DFT results

AlMo3 (space group Pm-3n, No. 223), bound C–vacancy pair, with the vacancy on the Al site,, C at a site neighboring 6 Mo / r2SCAN (remark: not checked against measurements) / ZPE-uncorrected E_bind(C_i–vacancy) with attraction taken as positive 1.94 eV / Eb of interstitial C to the vacancy (with ZPE, Eb > 0 for attraction) 1.99 eV
(111) surface of β-PbF2, reaction Pb(C2H5)* + F* + Zn(C2H5)2(g) → Pb(C2H5)2* + ZnF(C2H5)(g) at a top Pb atom (originally bonded to 7 F), surface area of 1.35 nm² per cell / r2SCAN+rVV10 (remark: not checked against measurements; a state may be metastable; includes a rearrangement of the surface; may include a rearrangement of the surface) / reaction energy of the ligand uptake step 1.19 eV
alpha-aluminum oxide, Mg substituting for Al next to Y substituting for Al (Mg_Al–Y_Al), charge +1, spin 1, about C1 symmetry, nucleus: O with 3 Al at 1.88 to 2.13 Å, with the most spin / r2SCAN on HSE06 geometries / oxygen-17 quadrupole coupling constant (QCC) -10.2 MHz / integrated spin magnetization in the atom's Voronoi volume 0.637 electrons
amorphous In-Ga oxide (In:Ga = 1:2), O atom (bonded to 1 In and 2 Ga; 3.69 Å from the defect) at an O vacancy holding one H (charge -1; as H on metal; the missing O was bonded to 1 In and 3 Ga; nearest metals Ga at 1.4 Å, Ga at 2.0 Å, Ga at 2.3 Å, In at 3.1 Å and Ga at 3.3 Å) / HSE06 on r2SCAN geometries (remark: such values missed their lab check; a learned potential made the glass; metals trap two of the electrons, and in HSE06 such forms are almost never as stable as charge +1) / ¹⁷O QCC (C_Q) 5.26 MHz
wurtzite Al0.67Sc0.33N(0001) capacitor with short-circuited Pt(111) electrodes, 8 cation planes thick, ordered alloy with zigzag chains of the rarer cation, fcc Pt strained to fit the film, abrupt single-domain model, with 1 N removed and 1 O added for each outermost cation at its top interface / PBEsol on r2SCAN+rVV10 geometries (remark: not checked against measurements; a band edge is near the Fermi level in r2SCAN+rVV10, so carriers may spill into the film; such voltages were far off in lab checks, mostly with the wrong sign) / built-in bias Vbi (TE minus BE electron barrier, D = 0) -0.98 V
ZrSiO4 with an amorphous structure, one Ar atom, at one cell's bottleneck, in a ring of 2 Zr, 3 Si and 5 O atoms, centred 1.68 Å from the nearest atom of the undisturbed glass, closest contact Ar to O 2.59 Å, at the transition state / r2SCAN+rVV10 (remark: a learned potential made the glass; bonds of the glass change) / largest harmonic wavenumber of the guest species with the host immobilized 280 1/cm / 2nd highest harmonic frequency of the guest (host atoms fixed) 210 1/cm
reconstructed F-terminated a-SiO2 surface, one impact of a neutral 25 eV H atom, impacting along the normal, with in-plane distances of 0.56 Å from F (1.4 Å below the surface top) and 0.92 Å from Si (2.3 Å below the surface top), at 0 K / r2SCAN molecular dynamics (remark: one trajectory, not a mean; a learned potential made the glass) / final kinetic energy Ek of the atoms left behind after a 69 fs simulation 6.81 eV / ΔE_pot(t_end = 69 fs) 6.83 eV / time-integrated power lost through damping to the surrounding solid at the end of the 69 fs trajectory 0.29 eV
a free-standing (001) film of 6 cation layers cut from antipolar orthorhombic (Pbca) ZrO2, indexed on a 10.1 × 5.3 × 5.1 Å cell, bare, doped with 1 Ge for Zr per 53 Å² cell, dopants in the middle layers / one-shot HSE06 on r2SCAN+rVV10 orbitals and geometries (remark: not checked against measurements) / Ge solution energy with rutile GeO2 as reactant and monoclinic ZrO2 as product 1.086 eV per Ge
F-terminated m-HfO2(-111) (18.3 F nm⁻²), reaction Hf(NH2)2* + 2 F* → Hf vacancy + HfF2(NH2)2(g) at a top Hf atom (originally bonded to 6 F; already out on the surface, 6.3 Å from its lattice site), 1.31 nm² supercell with the surface rebuilt / r2SCAN+rVV10 (remark: not checked against measurements; the surface has many rebuilt forms, and lower ones may exist; the surface is metastable, as it has a lower form) / etch product desorption energy 3.38 eV
Hf(CH3O)_ads → Hf_ads + CH3O_ads on Hf/N-terminated HfN(100) / RPBE//rev-vdW-DF2 / energy barrier for the surface reaction from the adsorbed initial state 1.29 eV
Ni(EtCp) adsorbed on Al-terminated Ni2Al3(10-11) / rev-vdW-DF2 / q_Bader(ads) -1.81 e / adsorption-induced work function change at a coverage of one adsorbate per 1.21 nm² -0.39 eV / highest-frequency harmonic mode of the adsorbate 3142 1/cm
clean Si(001)-2×1, strained by +1.5% in its plane, neutral Bi atom on Si's site, 2.44 nm² cell / r2SCAN+rVV10 (remark: this method missed its lab check; the reference's carrier lies at the surface, so it depends on that one's depth) / E(layer 6) − E(layer 9) -0.14 eV